First-principles data

When gaseous Mo(CO)5 (name: pentacarbonylmolybdenum) is calculated with r²SCAN-D4//ωB97X-D3(BJ) (remark: not checked against measurements), the electron affinity (vertical) is 1.86 eV, the adiabatic electron affinity (EA_a) is 2.14 eV and the vertical detachment energy of the anion is 2.26 eV.
When gaseous ZnBrI (name: bromoiodozinc) is calculated with ωB97M-V//ωB97X-D3(BJ) (remark: not checked against measurements; probably a little low, as the bonds to iodine come out too short), the electron affinity (vertical) is 0.34 eV and the vertical detachment energy of the anion is 2.35 eV.
When gaseous AsOI (name: iodooxoarsenic) is calculated with r²SCAN-D4//ωB97X-D3(BJ) (remark: not checked against measurements; probably a little low, as the bonds to iodine come out too short), the electron affinity (vertical) is 1.69 eV and the vertical detachment energy of the anion is 2.10 eV.
We ran ωB97M-V//ωB97X-D3(BJ) on gaseous CrOCl3 (name: trichlorooxochromium) (remark: not checked against measurements; unsure, as CCSD(T) disagrees) and found that its electron affinity (vertical) is 4.12 eV and its adiabatic electron affinity (EA_a) is 4.62 eV.
We ran ωB97M-V//ωB97X-D3(BJ) on gaseous ZrCl2I (name: dichloroiodozirconium) (remark: not checked against measurements; spin-contaminated; probably a little low, as the bonds to iodine come out too short) and found that its electron affinity (vertical) is 1.38 eV.
We ran ωB97M-V//ωB97X-D3(BJ) on gaseous CoO(OH)2 (name: dihydroxooxocobalt) (remark: not checked against measurements) and found that its electron affinity (vertical) is 2.35 eV and its adiabatic electron affinity (EA_a) is 3.34 eV.
We ran B2GP-PLYP-D3(BJ)//ωB97X-D3(BJ) on gaseous Sb(NMe2) (name: (dimethylamido)antimony) (remark: not checked against measurements; a ground state's spin is unsure) and found that its electron affinity (vertical) is 0.86 eV and its adiabatic electron affinity (EA_a) is 0.97 eV.
When gaseous TiF(NH3) (name: amminefluorotitanium) is calculated with B2GP-PLYP-D3(BJ)//ωB97X-D3(BJ) (remark: not checked against measurements; a ground state's spin is unsure; spin-contaminated), the electron affinity (vertical) is 0.45 eV and the adiabatic electron affinity (EA_a) is 0.50 eV.
When gaseous GaMeI2 (name: diiodo(methyl)gallium) is calculated with B2GP-PLYP-D3(BJ)//ωB97X-D3(BJ) (remark: not checked against measurements; probably a little low, as the bonds to iodine come out too short), the electron affinity (vertical) is 0.03 eV and the vertical detachment energy of the anion is 2.35 eV.
When gaseous SnBrI2 (name: bromodiiodotin) is calculated with CCSD(T)//ωB97X-D3(BJ) (remark: not checked against measurements; probably a little low, as the bonds to iodine come out too short), the electron affinity (vertical) is 3.21 eV and the vertical detachment energy of the anion is 4.16 eV.
When gaseous Ni(CO)2(PF3) (name: dicarbonyl(trifluorophosphine)nickel) is calculated with B2GP-PLYP-D3(BJ)//ωB97X-D3(BJ) (remark: not checked against measurements; spin-contaminated), the electron affinity (vertical) is 0.87 eV.
We ran B2GP-PLYP-D3(BJ)//ωB97X-D3(BJ) on gaseous MnO(OH)2 (name: dihydroxooxomanganese) (remark: not checked against measurements; the double hybrid and the other functionals disagree; spin-contaminated) and found that its electron affinity (vertical) is 2.09 eV.
We ran CCSD(T)//ωB97X-D3(BJ) on gaseous TiCl(NH2)2 (name: diamidochlorotitanium) (remark: not checked against measurements; spin-contaminated) and found that its electron affinity (vertical) is 0.17 eV.
When gaseous InClI2 (name: chlorodiiodoindium) is calculated with B2GP-PLYP-D3(BJ)//ωB97X-D3(BJ) (remark: not checked against measurements; probably a little low, as the bonds to iodine come out too short), the electron affinity (vertical) is 1.20 eV and the vertical detachment energy of the anion is 3.15 eV.
When gaseous Ru(allyl)I(CO)3 (name: (allyl)tricarbonyliodoruthenium) is calculated with PBE0-D3(BJ)//ωB97X-D3(BJ) (remark: not checked against measurements; probably a little low, as the bonds to iodine come out too short), the electron affinity (vertical) is 0.28 eV and the vertical detachment energy of the isomerized anion is 2.72 eV.
We ran CCSD(T)//ωB97X-D3(BJ) on gaseous TaI3 (name: tantalum triiodide) (remark: not checked against measurements; a ground state's spin is unsure; probably a little low, as the bonds to iodine come out too short) and found that its electron affinity (vertical) is 1.70 eV.
We ran r²SCAN-D4//ωB97X-D3(BJ) on gaseous Mo(EtCp)2 (name: bis(ethylcyclopentadienyl)molybdenum) (remark: not checked against measurements) and found that its electron affinity (vertical) is 0.32 eV, its adiabatic electron affinity (EA_a) is 0.53 eV and its vertical detachment energy of the anion is 0.66 eV.
We ran PBE0-D3(BJ)//ωB97X-D3(BJ) on gaseous BHBr2 (name: dibromoborane) (remark: not checked against measurements) and found that its electron affinity (vertical) is 0.26 eV, its adiabatic electron affinity (EA_a) is 0.66 eV and its vertical detachment energy of the anion is 1.59 eV.
We ran CCSD(T)//ωB97X-D3(BJ) on gaseous LaF2 (name: lanthanum difluoride) (remark: not checked against measurements) and found that its electron affinity (vertical) is 1.13 eV.
We ran ωB97M-V//ωB97X-D3(BJ) on gaseous PdO (name: palladium monoxide) (remark: not checked against measurements; unsure, as CCSD(T) disagrees) and found that its electron affinity (vertical) is 1.40 eV, its adiabatic electron affinity (EA_a) is 1.40 eV and its vertical detachment energy of the anion is 1.41 eV.
We ran ωB97M-V//ωB97X-D3(BJ) on gaseous RuF6 (name: ruthenium hexafluoride) (remark: not checked against measurements) and found that its electron affinity (vertical) is 6.62 eV.
When gaseous InOI (name: iodooxoindium) is calculated with r²SCAN-D4//ωB97X-D3(BJ) (remark: not checked against measurements; probably a little low, as the bonds to iodine come out too short), the electron affinity (vertical) is 1.07 eV and the vertical detachment energy of the anion is 3.01 eV.
When gaseous FeI2 (name: iron diiodide) is calculated with B2GP-PLYP-D3(BJ)//ωB97X-D3(BJ) (remark: not checked against measurements; probably a little low, as the bonds to iodine come out too short), the electron affinity (vertical) is 2.44 eV and the vertical detachment energy of the anion is 2.45 eV.
When gaseous PdOBr (name: bromooxopalladium) is calculated with ωB97M-V//ωB97X-D3(BJ) (remark: not checked against measurements), the electron affinity (vertical) is 3.29 eV, the adiabatic electron affinity (EA_a) is 3.36 eV and the vertical detachment energy of the anion is 3.42 eV.